* Ti(cyclo[CCHCHCHCHCH])(C6H6) adsorbed on Al-terminated Al3Ti(110): r²SCAN+rVV10//rev-vdW-DF2 (remark: the same calculation in rev-vdW-DF2 missed its lab check) formation energy with Ti(s), CH₄(g) and H₂(g) as reference states 13.25 eV
* an isolated pair of neutral Ge and Y atoms, lowest electronic state found, head-on collision, by centre-of-mass energy: scalar-relativistic r²SCAN (remark: not checked against measurements) distance of closest approach r_0 at E = 1 eV 1.926 Å, distance of closest approach r_0 at E = 3 eV 1.825 Å, distance of closest approach r_0 at E = 10 eV 1.624 Å, distance of closest approach r_0 at E = 30 eV 1.382 Å, distance of closest approach r_0 at E = 100 eV 1.095 Å, distance of closest approach r_0 at E = 300 eV 0.840 Å
* the gas-phase reaction W(CO)5(NH3) → W(CO)4(NH3) + CO: a collision-limit estimate on ωB97M-V//PBE0-D3(BJ) (remark: not checked against measurements) common logarithm of an upper bound on the high-pressure-limit rate constant in s⁻¹ at 200 °C 0.9, common logarithm of an upper bound on the high-pressure-limit rate constant in s⁻¹ at 300 °C 4.1, common logarithm of an upper bound on the high-pressure-limit rate constant in s⁻¹ at 400 °C 6.4
* CH2CNH adsorbed on Hf/N-terminated HfN(100): rev-vdW-DF2 (remark: this method missed its lab check) binding energy to the surface (negative if bound) -2.53 eV, E_f [CH₄(g)/NH₃(g)/H₂(g) reference] 1.78 eV
* a-Ga-Zn-O (cation ratio Ga:Zn = 2:1), Ga atom (bonded to 4 O at 1.80 to 1.93 Å) (the higher in coupling of 2 such), sample 2, generated by quenching, no defect introduced: LAK on r²SCAN geometries (remark: such values missed their lab check; a learned potential made the glass) nuclear quadrupole coupling constant C_Q of ⁷¹Ga 12.9 MHz
* Br in place of one Sc atom 0.2 Å below the Al/Sc-terminated Al3Sc(111) surface, Br relaxes off the site: r²SCAN+rVV10 on rescaled rev-vdW-DF2 geometries (remark: the same calculation in rev-vdW-DF2 missed its lab check on pure metals) formation energy of substitutional Br on the Sc site relative to HBr(g) − 1/2 H₂(g) and Sc(s) 0.73 eV, E_segr from a like site at 4.9 Å depth to this site (negative if exothermic) -4.37 eV
* the gas-phase reaction Al(CH3)2I → Al(CH3)I + CH3: ωB97M-V//PBE0-D3(BJ) (remark: not checked against measurements) ΔH_298K of reaction 349.5 kJ mol⁻¹
* amorphous InGaZnO_x (In/Ga/Zn molar ratio 1/3/2), Ga atom (bonded to 4 O at 1.80 to 1.85 Å), sample 7, generated by quenching, no defect introduced: HSE06 on r²SCAN geometries (remark: such values missed their lab check; a learned potential made the glass) nuclear quadrupole coupling constant C_Q of ⁷¹Ga -9.4 MHz
* thermal atomic layer deposition of Mo on Mo(110) from MoF₅ and B₂H₆, with MoF₅ dosed first, doses: 10 Pa for 2 s then 100 Pa for 10 s, with 5 s purges: a mean-field microkinetic model on r²SCAN+rVV10//rev-vdW-DF2 (worse than guessing on published processes) (remark: this model missed its lab check; near this end, may be a numerical spike; near this end, the outcome rests on a by-product's vapour pressure, which is very unsure; near this end, growth that counts as self-limited may still rise with the dose; near this end, a gap in growth may be false, as a full layer can jam in the model) onset temperature of the ALD window in a scan from 50 to 400 °C 300 °C
* low-density a-InGaZnO₄ (ρ = 5.53 g/cm³), O atom (bonded to 1 In, 1 Ga and 1 Zn; 2.90 Å from the defect) at an O vacancy holding one H (charge +1; as H on metal; the missing O was bonded to 2 In, 1 Ga and 1 Zn; nearest metals Ga at 1.7 Å, Zn at 2.0 Å, In at 2.6 Å, In at 2.9 Å and Ga at 3.2 Å): HSE06 on r²SCAN geometries (remark: such values missed their lab check; a learned potential made the glass) nuclear quadrupole coupling constant C_Q of ¹⁷O 5.93 MHz
* gas-phase reaction WI2 → WI + I: CCSD(T)//PBE0-D3(BJ) BDE at 298 K 306.7 kJ mol⁻¹
* isolated Ni atom on defective free-standing ML 1T-ZrS₂ (one V_S, upper S sublayer): RPBE on r²SCAN+rVV10 geometries (remark: the same calculation in r2SCAN+rVV10 missed its lab check) binding strength at the deepest site, measured from the isolated atom (positive if bound) 4.15 eV, E_TS − E_free atom for penetration through the sheet -1.96 eV, energy at the most stable site relative to an adatom on the pristine sheet -0.18 eV, saddle-point energy for permeation through the sheet, relative to an adatom on the pristine sheet 2.00 eV